Compound  Space group  System  Theory  Remark  Result  observed
α-MoSi2  I4/mmm, #139  (110) surface, 6.8 Å thick film  LDA  -  density of states at the Fermi energy 0.549 states/eV per atom  -
PbCdTe2  R-3m, #166  (11-20) surface, 11.2 Å thick film  r2SCAN+rVV10  -  E_vac − E_VBM 4.76 eV  -
SnGeSb4Se4Te4  Cm  -  rVV10  -  heat of formation -0.19 eV per atom  -
thortveitite-type In2Ge2O7  C2/m  (110) surface, 10.5 Å film  PBE0@PBE  -  E_vac − E_CBM 5.07 eV  -
SnSSe  P3m1  sheet, 3 layers  PBE+D3(BJ)  -  average nearest-neighbor distance ⟨d_NN⟩ 2.642 Å; thickness excluding van der Waals radii 14.94 Å; mean spacing of neighbouring layers 5.929 Å  -
wurtzite GaAs  P63mc, #186  (10-10) surface, 13.8 Å thick film  GGA-PBEsol  -  calculated electronic band gap 0.84 eV  GaAs (phase not stated): band gap = 1.42 eV (approximate, undoped)
Mg3Cu3Ag2  C222  -  EAM (force field)  -  cell volume per atom 17.1 Å³ per atom  -
CdCl2  R-3m  sheet, 5 layers  PBE+D3(BJ)  -  average nearest-neighbor distance ⟨d_NN⟩ 2.656 Å; thickness excluding van der Waals radii 26.41 Å; mean spacing of neighbouring layers 5.875 Å  -
Al4P2AsSb  Pmm2, #25  -  GGA-PBEsol  -  electron band mass 0.27 mₑ  -
H3OF  Pnma, #62  2D sheet, 1-layer-thick film  PBE+D3(BJ)  -  calculated electronic band gap 7.12 eV  -
hexagonal La2O3  P-3m1, #164  (0001) surface, 6.0 Å thick film  GGA-PBE  -  E_vac − E_CBM 1.82 eV  La2O3 (P-3m1): electron affinity = 1.9 eV
Hf2TaNbC4  P4/mmm, #123  -  PET-MAD-S 1.6 (machine-learned potential)  -  G_Hill 167.3 GPa; Hill-averaged Young's modulus 408.7 GPa; elastic modulus C11 464.0 GPa; elastic modulus C12 189.4 GPa; elastic modulus C13 80.89 GPa; elastic modulus C33 567.1 GPa  -
MnSe  R-3m, #166  neutral selenium monovacancy, supercell size: 28 atoms  LDA  -  M_tot per cell 0.000 Bohr magnetons; largest local spin magnetic moment μ_spin 4.162 Bohr magnetons  -
rhombohedral perovskite LaAlO3  -  -  GGA-PBEsol  doubtful  hole eff. mass (directional harmonic avg.) 1.612 mₑ  -
Ca2NI  R-3m  (11-20) surface, 5.6 Å film  GGA-PBE  -  calculated electronic band gap 0.62 eV  -
Fe5Ni  Cmmm, #65  (010) surface, 3.9 Å thick film  GGA-PBEsol  -  N(E) within ~0.2 eV of E_F 1.167 states/eV per atom; spin polarization ratio near the Fermi energy -55.55 %; largest local spin magnetic moment μ_spin 2.701 Bohr magnetons  -
NaLiTaNbO6  R3, #146  -  RPBE  doubtful: it includes the strain energy of another functional's geometry  energy of mixing ΔE_mix (reference states: Li2TaNbO6 and Na2TaNbO6, both in space group R3) 14.81 meV/atom  -
ordered Hf0.5Zr0.5O2  C2/m, #12  2D sheet, 1-layer-thick film  rev-vdW-DF2  -  E_vac − E_CBM 3.66 eV  -
Ga2SeS  P-3m1  sheet, 1 layer  PBE+D3(BJ)  -  average nearest-neighbor distance ⟨d_NN⟩ 2.420 Å; thickness excluding van der Waals radii 4.750 Å; length of lattice vector a 3.692 Å  -
Fe3Co3O8  R-3m, #166  nickel substitutional on iron (6-fold site), substituted fraction x = 1/6  GGA-PBE  -  N(E) within ~0.4 eV of E_F 0.636 states/eV per atom; spin polarization ratio near the Fermi energy -61.32 %; M_tot per cell 19.35 Bohr magnetons; largest local spin magnetic moment μ_spin 3.588 Bohr magnetons  -
β-Co  -  manganese substitutional, substituted fraction x = 1/27  GGA-PBEsol  -  length of lattice vector a 3.478 Å; doped-site bond distance d_avg, averaged over the 12 nearest neighbours 2.488 Å; ΔV/V (per-atom volumes) 0.708 %  -
SnGeS2Se2  Pm, #6  2D sheet, 2 layers thick  PBE+D3(BJ)  -  average nearest-neighbor distance ⟨d_NN⟩ 2.525 Å; thickness excluding van der Waals radii 8.905 Å; mean spacing of neighbouring layers 5.871 Å  -
ordered Hf0.5Zr0.5N  C2/m, #12  carbon substitutional on nitrogen (next to 3 Hf and 3 Zr), 25% C doping  GGA-PBE  -  N(E) within ~0.4 eV of E_F 0.283 states/eV per atom  -
AgTe2Se  I4/mmm, #139  (100) surface, 11.7 Å thick film  GGA-PBE  -  N(E) within ~0.2 eV of E_F 0.539 states/eV per atom  -
ordered Al0.8Ga0.2N  R3m, #160  neutral aluminum monovacancy (site 2 of 4), supercell size: 40 atoms  GGA-PBEsol  -  calculated HOMO-LUMO energy gap ΔE_HL 0.000 eV  -
PbSnI6  R3, #146  2D sheet, 2 layers thick  optB88-vdW  -  calculated smallest direct gap 0.760 eV  -
As2STe2  Cm, #8  (010) surface, 3.9 Å thick film  r²SCAN  doubtful: it includes the strain energy of another functional's geometry  surface energy γ 0.00 J/m2  -
YGaAlN3  Cc, #9  -  GGA-PBEsol  -  compression modulus 166 GPa  -
AlMo3C2N2  P-3m1  O substituting for N, 25% O  r²SCAN  -  length of lattice vector a 2.886 Å; c-axis length 11.17 Å; doped-site bond distance d_avg, averaged over the 6 nearest neighbours 2.206 Å; ΔV/V (per-atom volumes) 2.146 %  -
ordered InSe0.5S0.5  P63mc, #186  2D sheet, 2 layers thick  HSE06@PBE  doubtful  E_vac − E_CBM 4.27 eV  -
Mn3Pd3Si2Ge  P-6, #174  -  GGA-PBE  doubtful: it includes the strain energy of another functional's geometry  heat of formation -0.33 eV per atom  -
β-InSe  -  antimony substitutional on selenium, substituted fraction x = 1/16  B3LYP  doubtful  M_tot per cell 0.500 Bohr magnetons; largest local spin magnetic moment μ_spin 0.127 Bohr magnetons  -